Simulation summary

formula & symmetry & system & method & remark & result \\
\hline
Ir$_4$ScSr & F-43m & - & r²SCAN & - & atomic volume 18 Å^3/atom \\
BiAuKCs & Ama2 & - & GGA-PBEsol & doubtful & relative permittivity ε$_r$ (electronic contribution, averaged over directions) 8.730; long-wavelength refractive index n$_∞$ averaged over polarisation directions 2.955 \\
TaScB$_4$ & P6/mmm & - & GGA-PBEsol & - & (ρλ)_c 30.27 10⁻¹⁶ Ω m² \\
Rb$_2$SeBr$_4$ & I4/mmm & +2% (110) biaxial strain, out-of-plane dimension fixed & SevenNet-l3i5 (machine-learned potential) & - & strain energy 1.620 meV per atom; mean biaxial stress (tension positive) 0.299 GPa \\